DFT results

* KNaC2(010) (Pnma), 10.9 Å film: DFT-HSE06 theoretical min. direct gap 4.570 eV
* ZnTe (zinc telluride) (P4_2/mnm), (100)-oriented surface, 11.1 Å film: DFT (LDA) theoretical min. direct gap 1.484 eV; vs measured: bulk ZnTe (cubic, F-43m): band gap = 2.25 eV (300 K)
* Fr2SnI4(100) (I4/mmm), 15.3 Å film: HISS theoretical min. direct gap 1.919 eV
* CoI3 (C2/m), 2D form, 2 layers: DFT-HSE06 theoretical min. direct gap 1.816 eV, harmonic average of the effective mass of holes over crystal directions 0.397 m_e
* PbSnSSe (R3m), (11-20) surface, 10.5 Å film: DFT-HSE06 (remark: doubtful: the cells may differ in a second way, such as a distortion that only some of them made, so their differences needn't come from the stated change) theoretical min. direct gap 1.146 eV
* ZrBrCl (P21/m), sheet, 2 layers: HSE03 theoretical min. direct gap 0.841 eV, harmonic average of the effective mass of holes over crystal directions 0.893 m_e
* LaLuO3 (lanthanum lutetium oxide) (P3m1), (11-20)-oriented surface, 7.5 Å film: DFT-r2SCAN theoretical min. direct gap 3.479 eV; vs measured: bulk LaLuO3 (perovskite, Pnma): optical gap = 5.6 eV
* Tl2ZrSe3(010) (P2_1/m), 4.0 Å film: DFT-r2SCAN theoretical min. direct gap 2.137 eV
* MgHg2Zn2Te5(100) (Imm2), 8.9 Å film: DFT-HSE06 theoretical min. direct gap 1.708 eV
* GaAlAsSb(010) (Pmm2), 14.6 Å film: DFT-HSE06 theoretical min. direct gap 1.449 eV
* Sn2SSe (Pmc2_1), 2D form, 2 layers: rev-vdW-DF2 theoretical min. direct gap 1.122 eV
* SrMg3SnN4 (Cm): DFT-r2SCAN theoretical min. direct gap 1.426 eV
* RuAl3 (P4_2/mnm): HSEsol theoretical min. direct gap 1.238 eV
* CaO3(100) (Aea2), 11.3 Å film: DFT-HSE06 theoretical min. direct gap 4.572 eV
* Sc2S2Se(100) (Immm), 7.4 Å film: DFT-r2SCAN theoretical min. direct gap 1.657 eV
* MgZn4S4Se(100) (Imm2), 3.9 Å film: DFT-r2SCAN theoretical min. direct gap 3.127 eV